Calculated properties

| formula | symmetry | system | method | remark | result | measured |
|---|---|---|---|---|---|---|
| isolated neutral Nb–I atom pair | - | lowest-energy electronic solution found, classical scattering integral over the repulsive part of the pair potential, I impact on Nb at rest, energy as E_lab | scalar-relativistic r2SCAN | not checked against measurements | nuclear stopping cross-section εn at an incident energy of 237 eV 662 eV Å²; nuclear stopping cross-section εn at an incident energy of 710 eV 1230 eV Å²; nuclear stopping cross-section εn at an incident energy of 2366 eV 2220 eV Å²; nuclear stopping cross-section εn at an incident energy of 7098 eV 3580 eV Å² | - |
| Al3Ni2Y | P6/mmm, no. 191 | geometry optimized at the r²SCAN level | r2SCAN meta-GGA | - | average carrier speed at the Fermi level 5.67 ×10⁵ m/s | - |
| substitutional Mn on Sc sites at the Σ5 (310)[001] STGB in L1₂ Al3Sc | - | 1.89 solute atoms/nm² | DFT (PBEsol) | - | m_Mn, magnetic moment of the Mn solute 2.69 μB | - |
| bare TiN(100) | - | TiCl4 adsorbed on a full inhibitor layer of butanethiol (bound by BuSH → C4H9S* + ½ H2; 5.6 per nm²), 1.78 nm² cell | r2SCAN+rVV10 | the reference layer relaxed to a lower form | shortest titanium–hydrogen distance, from the molecule to an inhibitor 3.16 Å; z(Ti, precursor) − z(top heavy atom, undisturbed layer) 3.5 Å; net Bader charge of the adsorbed molecule -0.19 e | - |
| wurtzite AlN | P63mc | Fe on Al's site, in its lowest form at each charge | HSE06 hybrid DFT | not checked against measurements | transition level ε(0/1+) measured from the VBM 0.43 eV; pressure coefficient of the (+1/0) charge transition level with respect to the valence band edge 9 meV/GPa; pressure dependence of the (+1/0) level depth below EC, d(EC − ET)/dP 35 meV/GPa | - |
| ZrSi2 (zirconium disilicide) | Cmcm, no. 63 | (110) surface plane, outer planes as cut: Si/Zr/Zr/Si at depths of 0.0/0.5/1.3/1.8 Å, axes: 3.7 × 14.8 × 3.7 Å | RPBE//rev-vdW-DF2 | not checked against measurements | vacuum work function 4.05 eV | ZrSi2 (Cmcm): work function 4.1 eV |
| amorphous HfO2 with 6.7 OH per nm² | - | reaction O-H* + HfCl4 → O-HfCl3* + HCl at a full inhibitor layer of iodoethane (bound by EtI → C2H5* + I*; 1.7 per nm²), less one molecule per cell,, 1.19 nm² cell | r2SCAN+rVV10 | one patch of a glass that a learned potential made | Bader charge on the reacting Hf atom in the transition state 2.56 e; Bader charge on the reacting Cl atom in the transition state -0.49 e | - |
| reactant complex for WCl5 + SiH3NHSiH3 → W(N(SiH3)2)Cl4 + HCl in the gas phase | - | doublet; second reactant: a molecular model of an imide bridge; surface modeled: silicon nitride | ωB97X-D3(BJ) | - | scissile W–Cl bond distance 2.29 Å; Mayer bond order (MBO) of the W–Cl bond cleaved during the reaction 1.11; scissile H–N bond distance 1.02 Å; Mayer bond order (MBO) of the H–N bond cleaved during the reaction 0.88; tungsten–nitrogen distance for the bond that the reaction forms 2.27 Å; W-N MBO (bond formed on reaction) 0.43 | - |
| Mg-substituted rutile TiO2 (8-f.u. supercell, 1 Mg_Ti, 1 oxygen vacancy) | - | space group Cm, lowest-energy configuration sampled, fully relaxed at zero pressure | r2SCAN+rVV10 | not checked against measurements | effective coordination number of Ti 5.4; greatest distance of any Ti atom from its ideal site 0.40 Å; greatest distance of any O atom from its ideal site 0.19 Å | - |
| amorphous MoO3, OH coverage 4.1 nm⁻² (native MoOx model) | - | tricarbonyl(trimethylenemethane)ruthenium adsorbed on a full inhibitor layer of acetic acid (bound by AcOH + OH* → C2H3O2* + H2O; 4.1 per nm²), 1.46 nm² supercell | r2SCAN+rVV10 | a structure isn't fully relaxed; one patch of a glass that a learned potential made; the reference layer relaxed to a lower form | shortest distance from the molecule's H to the surface's O 2.37 Å; z(Ru, precursor) − z(top heavy atom, undisturbed layer) 0.9 Å; net Bader charge of the adsorbed molecule 0.02 e | - |
| dissociative ionization of gaseous BCl2(O2CH) to BCl2⁺ + O2CH + 2e⁻ by electron impact | - | - | B2GP-PLYP-D3(BJ)//ωB97X-D3(BJ) | not checked against measurements | minimum energy thermochemically required for the reaction at 0 K 13.00 eV | - |
| gaseous TiH3⁺ | - | triplet, rearranged, cation of: titanium trihydride | B2GP-PLYP-D3(BJ)//ωB97X-D3(BJ) | the singlet is spin-contaminated, so the true gap is probably about twice this | ΔE_elec(singlet − triplet) 0.49 eV | - |
| isolated neutral Tc–Sn atom pair | - | zero of energy at infinitely separated atoms, lowest electronic state obtained | scalar-relativistic ωB97M-V | not checked against measurements | interaction energy at a separation of 0.8 Å 599.8 eV; interaction energy at a separation of 0.9 Å 370.9 eV; interaction energy at a separation of 1 Å 239.1 eV; interaction energy at a separation of 1.1 Å 157.3 eV; interaction energy at a separation of 1.2 Å 104.0 eV; interaction energy at a separation of 1.3 Å 68.82 eV | - |
| HF/β-Si3N4(0001) (adsorbed amount 0.7 nm⁻², surface groups before adsorption: 6.0 F/nm² and 6.0 NH/nm²) | - | reaction HF(g) → HF(surface, split or whole), 1.50 nm² surface cell | (RPA+rSE)@PBEsol//r2SCAN+rVV10 | not checked against measurements | coverage-averaged reaction energy, 0 → this coverage -0.35 eV | - |
| dissociative ionization of gaseous CF3CHFCHF2 to CHF2CHF⁺ + CF3 + 2e⁻ by electron impact | - | parent molecule: 1,1,1,2,3,3-hexafluoropropane | B2GP-PLYP-D3(BJ)//ωB97X-D3(BJ) | this method's mean absolute error is over its lab check's limit | minimum energy thermochemically required for the reaction at 0 K 13.18 eV | - |
| pristine Mo(110) compared to a-SiO2 with a surface OH density of 4.1 per nm² | - | initial uptake of MoO2Cl2 after the inhibitor 1,3-dimethylimidazol-2-ylidene (100 Pa; a full layer wherever it stays), precursor pressure at the surface 10 Pa | transition-state theory on optB88-vdW//r2SCAN+rVV10 (no better than guessing on published processes) | r2SCAN+rVV10 missed its lab check on sticking probabilities; first steps on ideal surfaces, not a film's selectivity; one patch of a glass that a learned potential made; the limits are for a further step that takes 1 s or no time; the slab has a lower form; this approach missed its lab check on selectivity; uptake on Mo(110) may be too high | lower limit of the common logarithm of the Mo(110)-to-SiO2 uptake-rate ratio at 250 °C 0.0; upper bound of log_10(r_Mo(110)/r_SiO2), r = uptake rate, at 250 °C 1.8 | - |